First-principles data

## α-cristobalite SiO2(101) with 4.9 single silanols per nm², etch step (*O)2HfF2 + HCl(g) → (*O)HfClF2···*OH (HCl adding across the Hf-O back bond; once the site has reacted with 1 HF; Hf in place of the reacting Si atom; the site also has a dative bond to *OH), 1.63 nm² cell
transition-state theory on RPBE//r2SCAN+rVV10 results
remark: r2SCAN+rVV10 missed its lab check on barriers
log10(r/s⁻¹) for barrier crossing per vacant site from the gas at 1 Torr and 250 °C: 0.1
log10(r/s⁻¹) for barrier crossing per vacant site from the gas at 1 Torr and 600 °C: 1.2

## Si(100)-(2×1), with one H on each dimer atom, etch step (*Si)2SiF2 + HF(g) → (*Si)SiF3 + *SiH (HF breaking the Si-Si back bond; once the site has reacted with 1 HF), 1.18 nm² cell
transition-state theory on HSE06-D3(BJ)//r2SCAN+rVV10 results
remark: r2SCAN+rVV10 missed its lab check on barriers
log10(rate/s⁻¹) per free site, from the gas at 1 Torr and 25 °C: -19.4
log10(rate/s⁻¹) per free site, from the gas at 1 Torr and 250 °C: -9.8
log10(rate/s⁻¹) per free site, from the gas at 1 Torr and 600 °C: -4.6
log10 k_ads→TS (s⁻¹) at 25 °C, adsorbed state as reactant: -13.5
log10 k_ads→TS (s⁻¹) at 250 °C, adsorbed state as reactant: -2.6

## (2×1)-reconstructed Si0.5Ge0.5(100) surface with each dimer atom terminated by one chlorine atom, etch step (*Ge)2(*GeCl)SiCl + HCl(g) → (*Ge)2SiCl2 + *GeHCl (HCl breaking the Si-Ge dimer bond), cleavage of the 2.46 Å bond of the Si initially coordinated by Cl at 2.04 Å and Ge at 2.38, 2.39 and 2.46 Å, cell area 1.22 nm²
transition-state theory on r2SCAN+rVV10 results
remark: this method missed its lab check on barriers; one random arrangement of the alloy
log10(r/s⁻¹) for barrier crossing per vacant site from the gas at 1 Torr and 25 °C: -22.3
log10(r/s⁻¹) for barrier crossing per vacant site from the gas at 1 Torr and 250 °C: -11.5
log10(r/s⁻¹) for barrier crossing per vacant site from the gas at 1 Torr and 600 °C: -5.6
log10 of the elementary-step rate constant in s⁻¹ from the adsorbed state at T = 25 °C: -15.8
log10 of the elementary-step rate constant in s⁻¹ from the adsorbed state at T = 250 °C: -4.1

## β-Si3N4 (0001) surface with NH2 and NH densities of 6.0 and 6.0 nm⁻², respectively, reaction N-SiH(NMe2)2* + NH3 → N-SiH(NH2)(NMe2)* + HNMe2 (co-reactant's ligand exchange; following N-H* + SiH(NMe2)3 → N-SiH(NMe2)2* + HNMe2; the grafted Si is bonded to one NH of the surface), lateral cell area of 1.50 nm²
transition-state theory on HSE06-D3(BJ)//r2SCAN+rVV10 results
remark: r2SCAN+rVV10 missed its lab check on barriers
log10(rate/s⁻¹) per free site from the gas at 1 Torr, 100 °C: -16.0
log10(rate/s⁻¹) per free site from the gas at 1 Torr, 200 °C: -12.3
log10(rate/s⁻¹) per free site from the gas at 1 Torr, 300 °C: -9.9
log10(rate/s⁻¹) per free site from the gas at 1 Torr, 400 °C: -8.2
log10 k_ads→TS (k in s⁻¹) at 100 °C: -10.1
log10 k_ads→TS (k in s⁻¹) at 200 °C: -5.6

## 2×1-reconstructed clean Si(001), reaction SiH3CH3(g) → SiH2CH3* + H* (dissociative adsorption; SiH2CH3 goes to the As atom and H to the Si atom) at the two atoms of one dimer (bare Si and bare As), lateral cell area of 2.36 nm²
transition-state theory on HSE06-D3(BJ)//r2SCAN+rVV10 results
remark: r2SCAN+rVV10 missed its lab check on barriers; its electronic state is in doubt
log10(rate/s⁻¹) per free site from the gas at 1 Torr, 400 °C: 0.6
log10(rate/s⁻¹) per free site from the gas at 1 Torr, 600 °C: 0.9
log10(rate/s⁻¹) per free site from the gas at 1 Torr, 800 °C: 1.1
log10(rate/s⁻¹) per free site from the gas at 1 Torr, 1000 °C: 1.3
log10 k_ads→TS (k in s⁻¹) at 400 °C: 6.7
log10 k_ads→TS (k in s⁻¹) at 600 °C: 7.9

## H-terminated Ge(111) (one H per surface Ge atom), etch step (*Ge)GeF3 + HF(g) → *GeH + GeF4(g) (HF breaking the last Ge-Ge back bond; once the site has reacted with 2 HF), 1.25 nm² slab model
transition-state theory on HSE06-D3(BJ)//r2SCAN+rVV10 with a ωB97M-V cluster correction results
remark: r2SCAN+rVV10 missed its lab check on barriers; a barrierless path may exist; other bonds change too
log10(r/s⁻¹) for barrier crossing per vacant site from the gas at 1 Torr and 25 °C: -29.4
log10(r/s⁻¹) for barrier crossing per vacant site from the gas at 1 Torr and 250 °C: -15.6
log10(r/s⁻¹) for barrier crossing per vacant site from the gas at 1 Torr and 600 °C: -8.2
log10 of the elementary-step rate constant in s⁻¹ from the adsorbed state at T = 25 °C: -25.6
log10 of the elementary-step rate constant in s⁻¹ from the adsorbed state at T = 250 °C: -9.6
log10 of the elementary-step rate constant in s⁻¹ from the adsorbed state at T = 600 °C: -1.0